1. Si–Si bond-breaking reaction between HF2⁻ and SiF3-Si(SiH3)(GeH3)2, a cluster model for SiGe, in water, 3 further explicit waters, etchant at 1 mol/L, associative path: ωB97M-V/SMD//B3LYP-D4 (remark: this method missed its lab check; a lower path may exist) gas-phase electronic part of the Gibbs energy barrier at 25 °C 140.3 kJ/mol, continuum solvation part of the Gibbs energy barrier at 25 °C -102.3 kJ/mol, zero-point part of the Gibbs energy barrier at 25 °C -10.5 kJ/mol, thermal enthalpy part of the Gibbs energy barrier at 25 °C -4.3 kJ/mol, entropic (-TΔS) part of the Gibbs energy barrier at 25 °C 8.6 kJ/mol
2. HF2⁻-mediated Si–N bond breaking with NH4⁺ participation in the SiCN model compound Si(CH3)3-NHSiH3 in water, 3 further explicit waters, etchant at 1 mol/L, its parts already together, direct path with no adduct: ωB97M-V/SMD//B3LYP-D4 (remark: this method missed its lab check; ωB97M-V's Si-N barriers are far below those from measured etch rates) gas-phase electronic part of the Gibbs energy barrier at 25 °C 63.6 kJ/mol, continuum solvation part of the Gibbs energy barrier at 25 °C -62.6 kJ/mol, zero-point part of the Gibbs energy barrier at 25 °C 12.2 kJ/mol, thermal enthalpy part of the Gibbs energy barrier at 25 °C 2.1 kJ/mol, entropic (-TΔS) part of the Gibbs energy barrier at 25 °C 47.0 kJ/mol
3. the aqueous cleavage of the Ge-Ge bond of Ge(OH)3-GeH3 (a cluster model of germanium) by water (helped by NH3), 3 further explicit waters, etchant at 1 mol/L, associative path: ωB97M-V/SMD//B3LYP-D4 (remark: this method missed its lab check; ωB97M-V's barriers for Ge and SiGe are far above those from measured etch rates) gas-phase electronic part of the Gibbs energy barrier at 25 °C 50.5 kJ/mol, continuum solvation part of the Gibbs energy barrier at 25 °C 7.8 kJ/mol, zero-point part of the Gibbs energy barrier at 25 °C -3.4 kJ/mol, thermal enthalpy part of the Gibbs energy barrier at 25 °C -2.8 kJ/mol, entropic (-TΔS) part of the Gibbs energy barrier at 25 °C 60.0 kJ/mol
4. Sc-O bond scission in Sc(OH)2(H2O)-OSi(OH)3 (Sc silicate cluster model) by H2O2 in water without O-O bond cleavage, 3 further explicit waters, etchant at 1 mol/L, a path on which the metal first binds the new group: ωB97M-V/SMD//B3LYP-D4 (remark: this method missed its lab check; the metal has fewer neighbors than in many solids, so may react far more easily than its film; the metal may hold too few waters; ωB97M-V's barriers on metals are below measured ones; forms with a further bridge, which can be much lower, were left out) gas-phase electronic part of the Gibbs energy barrier at 25 °C -12.6 kJ/mol, continuum solvation part of the Gibbs energy barrier at 25 °C 60.3 kJ/mol, zero-point part of the Gibbs energy barrier at 25 °C -2.6 kJ/mol, thermal enthalpy part of the Gibbs energy barrier at 25 °C -4.0 kJ/mol, entropic (-TΔS) part of the Gibbs energy barrier at 25 °C 8.3 kJ/mol
5. cleavage of the In–P bond by HF in water for the In(OH)2(H2O)-PH2 cluster model of InP, 4 further explicit waters, etchant at 1 mol/L, a path on which the metal first binds the new group: ωB97M-V/SMD//B3LYP-D4 (remark: this method missed its lab check; the metal has fewer neighbors than in many solids, so may react far more easily than its film; the metal may hold too few waters; ωB97M-V's barriers on metals are below measured ones) gas-phase electronic part of the Gibbs energy barrier at 25 °C 131.8 kJ/mol, continuum solvation part of the Gibbs energy barrier at 25 °C -36.9 kJ/mol, zero-point part of the Gibbs energy barrier at 25 °C -14.0 kJ/mol, thermal enthalpy part of the Gibbs energy barrier at 25 °C -2.1 kJ/mol, entropic (-TΔS) part of the Gibbs energy barrier at 25 °C 4.4 kJ/mol
6. Hf-O bond breaking by HF(aq) plus H3O⁺(aq) in HfO2 modeled as a Hf(OH)F2-OHf(OH)3 cluster, 3 further explicit waters, etchant at 1 mol/L, its parts already together, a path on which the metal first binds the new group: ωB97M-V/SMD//B3LYP-D4 (remark: this method missed its lab check; the metal has fewer neighbors than in many solids, so may react far more easily than its film; the metal may hold too few waters; ωB97M-V's barriers on metals are below measured ones; forms with a further bridge, which can be much lower, were left out) gas-phase electronic part of the Gibbs energy barrier at 25 °C 63.0 kJ/mol, continuum solvation part of the Gibbs energy barrier at 25 °C -5.2 kJ/mol, zero-point part of the Gibbs energy barrier at 25 °C -1.7 kJ/mol, thermal enthalpy part of the Gibbs energy barrier at 25 °C -0.2 kJ/mol, entropic (-TΔS) part of the Gibbs energy barrier at 25 °C 0.9 kJ/mol
7. Si–O bond cleavage in SiF3-OHf(OH)3 (hafnium silicate cluster model) by OH⁻ in aqueous solution, 3 further explicit waters, etchant at 1 mol/L, associative path: ωB97M-V/SMD//B3LYP-D4 (remark: this method missed its lab check; the metal has fewer neighbors than in many solids, so may react far more easily than its film; the metal may hold too few waters; forms with a further bridge, which can be much lower, were left out) gas-phase electronic part of the Gibbs energy barrier at 25 °C 29.3 kJ/mol, continuum solvation part of the Gibbs energy barrier at 25 °C 22.4 kJ/mol, zero-point part of the Gibbs energy barrier at 25 °C -12.9 kJ/mol, thermal enthalpy part of the Gibbs energy barrier at 25 °C -5.3 kJ/mol, entropic (-TΔS) part of the Gibbs energy barrier at 25 °C 10.8 kJ/mol
8. the aqueous cleavage of the In-N bond of In(OH)F(H2O)-NHIn(OH)2(H2O) (a cluster model of InN) by H3PO4, 3 further explicit waters, etchant at 1 mol/L, a path on which the metal first binds the new group: ωB97M-V/SMD//B3LYP-D4 (remark: this method missed its lab check; the metal has fewer neighbors than in many solids, so may react far more easily than its film; the metal may hold too few waters; ωB97M-V's barriers on metals are below measured ones; forms with a further bridge, which can be much lower, were left out) gas-phase electronic part of the Gibbs energy barrier at 25 °C 20.2 kJ/mol, continuum solvation part of the Gibbs energy barrier at 25 °C 44.3 kJ/mol, zero-point part of the Gibbs energy barrier at 25 °C 6.2 kJ/mol, thermal enthalpy part of the Gibbs energy barrier at 25 °C -4.9 kJ/mol, entropic (-TΔS) part of the Gibbs energy barrier at 25 °C 10.9 kJ/mol
9. cleavage of the Si–O bond by H3PO4 in water for the Si(OH)3-OSiH3 cluster model of SiO2, 6 further explicit waters, etchant at 1 mol/L, associative path: ωB97M-V/SMD//B3LYP-D4 (remark: this method missed its lab check) gas-phase electronic part of the Gibbs energy barrier at 25 °C 11.4 kJ/mol, continuum solvation part of the Gibbs energy barrier at 25 °C -14.4 kJ/mol, zero-point part of the Gibbs energy barrier at 25 °C 11.0 kJ/mol, thermal enthalpy part of the Gibbs energy barrier at 25 °C -0.5 kJ/mol, entropic (-TΔS) part of the Gibbs energy barrier at 25 °C 57.8 kJ/mol
10. reaction of F⁻ with SiF3-CH2Cl in water that breaks the Si-C bond (cluster model of an as-made or post-plasma low-k film), 3 further explicit waters, etchant at 1 mol/L, associative path: ωB97M-V/SMD//B3LYP-D4 (remark: this method missed its lab check) gas-phase electronic part of the Gibbs energy barrier at 25 °C 128.4 kJ/mol, continuum solvation part of the Gibbs energy barrier at 25 °C -14.8 kJ/mol, zero-point part of the Gibbs energy barrier at 25 °C -7.2 kJ/mol, thermal enthalpy part of the Gibbs energy barrier at 25 °C -5.4 kJ/mol, entropic (-TΔS) part of the Gibbs energy barrier at 25 °C 13.3 kJ/mol
11. the aqueous cleavage of the Si-H bond of Si(CH3)3-H (a cluster model of hydrogen-rich SiC or SiCO) by OH⁻, 3 further explicit waters, etchant at 1 mol/L, associative path: ωB97M-V/SMD//B3LYP-D4 (remark: this method missed its lab check) gas-phase electronic part of the Gibbs energy barrier at 25 °C -2.8 kJ/mol, continuum solvation part of the Gibbs energy barrier at 25 °C 31.3 kJ/mol, zero-point part of the Gibbs energy barrier at 25 °C 5.4 kJ/mol, thermal enthalpy part of the Gibbs energy barrier at 25 °C 2.1 kJ/mol, entropic (-TΔS) part of the Gibbs energy barrier at 25 °C 44.4 kJ/mol
12. aqueous cleavage of the Si-C bond of SiH-CH2 at a corner of the cage Si4(CH2)6, whose other corners bear H (a cluster model of SiC) by acid hydrolysis with H3O⁺, 3 further explicit waters, etchant at 1 mol/L, dissociative path: ωB97M-V/SMD//B3LYP-D4 (remark: this method missed its lab check; probably too high, as the hydronium must stay beside the bond) gas-phase electronic part of the Gibbs energy barrier at 25 °C 98.9 kJ/mol, continuum solvation part of the Gibbs energy barrier at 25 °C 14.9 kJ/mol, zero-point part of the Gibbs energy barrier at 25 °C 5.2 kJ/mol, thermal enthalpy part of the Gibbs energy barrier at 25 °C 3.8 kJ/mol, entropic (-TΔS) part of the Gibbs energy barrier at 25 °C 46.1 kJ/mol